Relaxed structures from a DFT study of amorphous Ru72Si18O10; melt-quenched

They can include metastable forms, forms that only their symmetry keeps from distorting, and reference structures, such as a clean host or a free molecule. Many lattices were held, and may come from another functional. Learned potentials proposed many of the starting structures, and made any amorphous part.

A cell of the glass (14 O, 101 Ru and 25 Si atoms), relaxed in PBEsol with its volume free:
140
Lattice="12.3349 0 0 0 12.3349 0 0 0 12.3349" pbc="T T T"
Ru 7.196 0.549 0.073
Ru 11.417 3.723 0.089
Ru 5.718 10.623 0.064
Ru 3.093 11.623 0.083
Ru 9.466 5.422 0.266
Ru 11.981 9.124 0.285
Ru 11.967 6.335 0.444
Ru 12.085 1.344 0.453
Ru 6.088 8.113 0.52
Ru 10.682 11.555 0.584
Ru 3.593 9.225 0.914
Ru 6.336 5.172 1.113
Ru 5.991 2.597 1.203
Ru 7.999 10.492 1.202
Ru 9.752 7.753 1.414
Si 4.094 1.052 1.622
Ru 8.44 3.385 1.597
Ru 3.635 5.86 1.569
Ru 1.467 7.86 1.683
Ru 1.251 10.418 1.808
Si 3.116 3.574 1.856
Ru 1.661 0.529 1.971
Si 10.506 2.175 2.143
Ru 0.819 3.076 2.122
Si 1.239 5.446 2.067
Ru 6.143 12.217 2.248
Ru 8.793 0.519 2.251
Ru 10.818 4.572 2.327
O 4.274 2.532 2.581
Ru 8.454 5.855 2.6
Si 7.771 8.365 2.594
Ru 5.656 9.51 2.63
Ru 11.18 9.646 2.61
Ru 3.607 11.299 2.665
Ru 11.569 0.075 2.857
Si 3.903 7.837 2.866
Ru 6.012 6.748 2.968
Ru 11.651 7.046 3.025
Si 7.214 2.04 3.15
Ru 9.249 10.815 3.616
Ru 2.06 6.844 4.029
Si 1.392 1.578 4.079
Ru 0.284 4.937 4.233
Ru 9.663 7.989 4.18
Ru 0.687 8.974 4.179
Ru 1.401 11.491 4.181
Ru 11.576 2.651 4.3
O 4.966 4.864 4.288
Ru 3.11 9.455 4.332
Si 5.346 11.069 4.359
O 6.648 2.783 4.472
Ru 10.14 5.5 4.519
Ru 7.38 12.3 4.537
Ru 9.886 0.681 4.743
Ru 7.482 9.561 4.708
Si 4.105 6.169 4.995
Ru 7.476 7.013 5.005
Ru 11.306 10.884 5.036
O 2.389 2.439 5.188
Si 5.684 3.766 5.274
Ru 5.256 8.208 5.376
Ru 3.479 12.079 5.418
Ru 11.785 7.071 5.683
Ru 12.208 0.716 6.04
Si 1.005 3.168 5.998
O 8.597 3.2 6.136
Si 10.184 2.702 6.245
O 4.774 2.821 6.184
O 6.61 4.677 6.297
O 3.624 5.204 6.317
Ru 1.615 5.52 6.261
Ru 8.895 11.277 6.346
Ru 9.935 9.089 6.438
Ru 2.19 8.076 6.517
Si 0.057 9.285 6.451
Si 3.627 10.07 6.601
Ru 6.005 10.773 6.59
Ru 11.442 4.754 6.714
Ru 9.387 6.634 6.69
Si 8.204 4.561 6.954
Ru 1.5 11.235 7.002
Ru 7.355 8.721 7.08
Ru 2.34 1.464 7.293
O 6.072 0.276 7.365
Ru 6.491 6.433 7.478
Si 4.365 2.565 7.75
Ru 11.184 11.059 7.743
Ru 10.12 0.958 7.77
Si 7.63 0.032 7.918
Ru 4.685 8.372 7.876
Ru 4.184 12.196 7.918
Ru 3.831 5.972 8.118
Ru 0.451 6.515 8.193
Ru 1.002 3.824 8.334
Ru 0.223 1.045 8.457
O 8.164 1.492 8.511
O 5.779 2.269 8.498
O 4.225 4.037 8.635
Ru 10.788 8.062 8.552
Ru 0.785 9.172 8.634
Ru 10.932 3.093 8.765
Ru 8.959 10.061 8.772
Ru 10.205 5.691 8.931
Ru 8.327 7.454 9.054
Ru 3.178 10.288 9.1
Si 7.14 2.572 9.294
Ru 8.032 4.714 9.291
Ru 2.633 7.747 9.327
Ru 6.07 10.029 9.295
O 7.52 11.523 9.388
Si 0.832 11.344 9.479
Si 5.946 7.398 9.683
Ru 5.604 5.013 9.844
Si 2.027 5.479 9.922
Ru 2.482 0.612 10.061
Ru 2.933 3.138 10.069
Ru 11.183 10.01 10.264
Ru 11.987 5.066 10.401
Ru 11.098 0.446 10.498
Si 4.6 11.59 10.455
Ru 0.511 2.587 10.564
Ru 0.209 7.612 10.561
Si 9.737 3.6 10.736
O 6.693 1.777 10.772
Ru 4.408 8.832 10.92
Ru 9.962 7.456 11.013
Ru 7.584 8.987 11.095
Ru 8.846 11.517 11.056
Ru 1.933 9.431 11.189
Ru 7.446 6.375 11.412
Ru 4.736 1.357 11.572
Ru 7.433 3.637 11.637
Ru 4.798 6.35 11.708
Ru 0.648 11.524 11.837
Ru 2.444 7.058 11.884
Ru 4.342 3.906 12.064
Ru 1.635 4.508 12.111
Si 9.639 9.537 12.127
Ru 9.533 1.6 12.186
Ru 2.349 2.035 12.327

A cell of the glass (14 O, 101 Ru and 25 Si atoms), relaxed in PBEsol with its volume free:
140
Lattice="12.2218 0 0 0 12.2218 0 0 0 12.2218" pbc="T T T"
Ru 4.869 0.74 0.12
Ru 7.462 4.82 0.121
Si 0.097 12.143 0.118
Ru 8.799 9.361 0.449
Ru 3.289 2.926 0.466
Si 11.64 3.588 0.581
Ru 6.39 8.555 0.633
Ru 1.494 9.869 0.608
Si 3.183 5.647 0.719
Ru 3.685 8.415 0.657
Ru 11.031 7.78 0.79
Ru 11.091 10.44 1.095
Ru 8.7 0.61 1.208
Ru 0.883 1.866 1.202
Ru 9.32 3.285 1.163
Ru 6.966 2.39 1.311
Ru 1.36 7.321 1.294
Ru 6.653 11.161 1.402
Ru 8.501 6.981 1.543
Ru 1.318 4.466 1.629
Si 2.932 0.877 1.727
Ru 5.161 4.416 1.666
Ru 3.784 10.885 1.765
Ru 10.612 5.229 1.982
Ru 10.967 0.62 2.367
Ru 6.152 6.634 2.428
Ru 1.125 11.57 2.472
Ru 5.206 0.747 2.648
Si 4.948 8.888 2.62
Ru 9.053 10.807 2.597
Ru 7.717 4.672 2.72
Ru 3.568 6.715 2.916
Ru 2.435 9.078 2.927
O 1.295 6.076 3.019
Ru 12.162 8.914 2.973
Ru 7.406 8.981 3.009
Ru 3.749 2.865 3.053
Si 10.175 7.542 3.211
Ru 11.64 2.964 3.312
Ru 9.173 2.179 3.424
Ru 7.449 0.367 3.519
Si 1.547 2.026 3.61
Ru 6.246 2.78 3.678
Si 11.295 10.906 3.759
Si 0.194 5.121 3.861
O 11.021 6.115 3.95
Ru 3.129 0.187 4.086
Ru 5.133 5.02 4.148
Ru 5.448 10.778 4.053
Ru 8.017 6.803 4.252
Ru 9.684 4.426 4.403
Ru 5.567 7.886 4.639
O 3.301 5.637 4.668
Ru 9.744 9.26 4.817
Ru 12.212 0.603 4.895
Ru 1.459 10.505 4.944
Si 7.689 10.615 4.92
Ru 9.618 12.194 4.931
Si 3.372 8.863 5.127
Ru 5.465 0.9 5.249
Si 7.377 4.672 5.218
O 0.77 4.888 5.378
Si 12.112 8.682 5.404
Ru 3.356 2.486 5.505
Ru 7.956 2.397 5.623
Ru 10.545 2.323 5.856
Ru 0.861 2.765 5.876
O 0.326 7.226 5.995
Ru 5.474 3.323 6.175
Ru 3.861 10.915 6.176
Si 3.614 6.076 6.271
O 2.948 7.688 6.342
Ru 2.157 0.51 6.425
O 9.861 6.406 6.431
Ru 7.25 8.559 6.389
Ru 11.38 10.688 6.454
Ru 5.921 6.071 6.557
Si 10.199 4.816 6.659
Si 0.801 5.879 6.804
Si 9.447 7.926 6.803
Ru 6.257 11.183 6.802
O 2.377 5.31 7.048
Ru 8.854 10.445 7.161
Si 9.758 0.482 7.262
Si 6.908 1.224 7.305
Ru 4.868 8.368 7.271
O 11.69 5.007 7.428
Ru 1.486 10.434 7.533
Ru 0.072 0.716 7.61
Ru 4.45 1.142 7.683
Ru 7.165 4.287 7.853
O 9.19 4.55 7.998
Ru 2.182 2.387 8.215
Ru 9.044 2.502 8.29
Ru 11.811 3.034 8.292
O 0.978 6.712 8.35
O 10.205 7.981 8.352
Ru 4.602 3.728 8.462
Si 4.035 10.265 8.502
Ru 11.969 9.024 8.609
Ru 6.837 7.159 8.669
Ru 2.247 8.36 8.713
Ru 6.648 9.709 8.667
Ru 4.461 6.338 8.864
Ru 10.617 11.18 8.951
Ru 7.907 12.101 9.031
Ru 2.392 12.208 9.018
O 1.251 4.04 9.148
Ru 6.394 2.181 9.416
Si 10.33 1.21 9.745
Si 1.291 5.7 9.704
Ru 8.978 9.227 9.665
Ru 5.255 11.936 9.831
Ru 8.661 5.183 9.887
O 11.708 5.554 9.903
Ru 6.175 4.916 10.042
Ru 0.486 1.313 10.145
Ru 3.829 1.961 10.224
Ru 10.476 7.185 10.283
Ru 5.277 8.351 10.441
Ru 0.585 10.825 10.45
Ru 10.759 3.739 10.551
Ru 2.915 9.871 10.644
Ru 3.643 4.592 10.72
Ru 3.019 7.051 10.855
Ru 8.436 2.809 11.027
Ru 0.824 8.238 11.025
Ru 7.152 10.373 11.022
Ru 7.673 7.287 11.081
Si 10.887 9.454 11.133
Ru 1.352 3.464 11.217
Ru 9.417 11.478 11.262
Ru 7.149 0.691 11.384
Ru 2.43 0.098 11.65
Ru 5.589 3.099 11.684
Ru 12.136 5.763 11.829
Si 4.861 10.484 11.876
Ru 10.608 1.527 12.047
Si 9.681 5.759 12.045
Ru 5.351 6.355 12.048

A cell of the glass (14 O, 101 Ru and 25 Si atoms), relaxed in PBEsol with its volume free:
140
Lattice="12.2735 0 0 0 12.2735 0 0 0 12.2735" pbc="T T T"
Ru 2.81 7.475 0.206
Ru 1.788 0.91 0.308
Si 6.013 3.974 0.346
Ru 6.979 0.025 0.373
Ru 11.187 0.735 0.387
Ru 11.755 4.567 0.492
Ru 5.795 7.403 0.491
Ru 9.229 4.976 0.735
O 1.2 3.606 1.04
Ru 7.989 9.04 1.034
Ru 9.824 10.964 0.951
Ru 0.351 7.032 1.277
Si 4.323 8.976 1.289
Si 3.434 5.368 1.547
Ru 3.86 1.921 1.636
Si 0.28 2.211 1.684
Si 11.484 9.24 1.691
Si 2.829 11.516 1.797
Si 8.409 1.281 1.921
Ru 10.251 2.882 1.864
Ru 1.834 9.101 1.915
Ru 0.284 11.431 1.947
Ru 7.44 6.349 2.145
Ru 9.977 7.177 2.138
Ru 5.408 11.02 2.111
Ru 7.563 3.69 2.263
Ru 6.008 1.346 2.641
Ru 5.046 4.027 2.635
Ru 7.809 11.25 2.677
Ru 2.247 3.828 2.88
Ru 4.89 6.702 2.928
Ru 6.397 8.697 2.876
Ru 10.286 0.209 2.968
Ru 11.934 5.361 3.067
Ru 1.841 1.229 3.182
Ru 9.553 9.58 3.196
Ru 2.187 6.596 3.261
Ru 9.208 5.058 3.519
Ru 3.856 9.214 3.553
Ru 0.067 8.092 3.667
Ru 12.054 2.825 3.958
Ru 3.825 11.89 3.97
Ru 8.321 7.556 4.139
Ru 1.568 10.422 4.085
Ru 3.899 2.405 4.245
Si 11.489 10.451 4.155
Ru 9.539 2.572 4.324
Ru 6.579 5.227 4.34
Si 6.984 2.756 4.365
Si 10.593 6.885 4.496
Ru 3.802 5.025 4.626
Ru 8.059 0.517 4.654
Ru 5.897 10.498 4.722
Ru 12.102 0.344 4.767
Si 5.704 0.67 4.901
Ru 1.253 4.743 5.005
Ru 4.175 7.479 5.28
Si 1.848 8.228 5.255
Si 8.465 10.396 5.322
Ru 10.851 4.501 5.499
O 7.333 9.017 5.519
Ru 10.49 9.03 5.717
Si 2.015 12.112 5.685
Ru 1.461 2.182 5.795
Ru 8.278 4.152 5.925
Ru 3.492 9.994 5.92
O 6.063 6.784 6.01
Ru 0.007 6.712 6.244
Ru 11.161 2.166 6.344
Ru 9.321 6.328 6.329
Ru 5.746 2.99 6.369
Ru 10.092 12.047 6.377
Ru 3.854 1.028 6.488
Ru 0.313 10.449 6.525
Si 6.808 8.037 6.73
Ru 3.253 3.571 6.757
Ru 2.55 6.199 6.793
Ru 6.613 0.029 6.927
O 8.238 11.031 6.91
Ru 8.523 1.868 6.953
Ru 4.985 5.417 7.204
Ru 0.438 4.226 7.305
Si 5.231 10.526 7.494
Ru 0.283 0.401 7.591
O 8.102 7.549 7.597
Ru 1.403 8.566 7.623
O 9.963 9.369 7.75
O 5.982 8.947 7.775
Ru 2.621 11.207 7.912
Ru 9.873 3.945 8.006
Si 10.824 6.134 8.139
Ru 3.833 8.482 8.121
Ru 7.287 4.165 8.268
Si 10.852 10.736 8.273
Ru 2.265 1.723 8.435
Si 6.495 1.866 8.444
O 6.329 5.831 8.726
Ru 0.981 6.28 8.695
Si 8.984 8.444 8.679
Ru 4.496 0.606 8.842
Ru 10.191 0.781 8.83
Si 11.805 2.631 8.856
Ru 4.581 3.45 8.852
Ru 3.485 6.08 9.203
O 10.043 7.302 9.159
Ru 2.068 4.044 9.308
Ru 0.716 10.361 9.353
O 8.03 9.255 9.634
Ru 8.471 2.376 9.668
Ru 4.433 10.5 9.798
Ru 11.874 7.9 10.027
Ru 2.168 8.233 10.028
Ru 11.557 4.795 10.082
Ru 0.21 0.864 10.218
Ru 6.486 11.83 10.19
Si 6.097 6.369 10.315
Ru 2.573 12.075 10.304
Ru 8.938 4.655 10.484
O 7.81 6.536 10.533
Ru 4.563 8.117 10.651
Ru 10.844 10.89 10.72
Ru 5.994 1.89 10.848
Ru 3.396 2.078 10.791
Ru 1.328 5.895 11.137
Ru 9.102 0.459 11.2
Ru 10.575 2.713 11.183
Ru 8.307 10.349 11.231
Ru 0.966 3.129 11.314
O 5.81 5.301 11.606
Si 10.88 6.453 11.793
Si 0.66 11.342 11.807
Ru 0.616 9.087 11.855
Ru 3.018 10.016 11.856
Ru 10.231 8.677 12.019
Ru 5.835 10.015 11.964
Ru 4.43 0.007 12.128
Si 8.355 7.045 12.089
Ru 8.131 2.696 12.159
O 4.7 2.936 12.168
O 3.047 5.446 12.198
